Computed values

We ran ωB97M-V//ωB97X-D3(BJ) on gaseous Co(EtCp)F (name: (ethylcyclopentadienyl)fluorocobalt) (remark: not checked against measurements; spin-contaminated) and found that its IP_vert is 8.38 eV.
When gaseous Hf(iPr)(NMe2)3 (name: tris(dimethylamido)(isopropyl)hafnium) is calculated with ωB97M-V//ωB97X-D3(BJ) (remark: not checked against measurements), the IP_vert is 7.73 eV and the ionization energy (adiabatic) is 6.95 eV.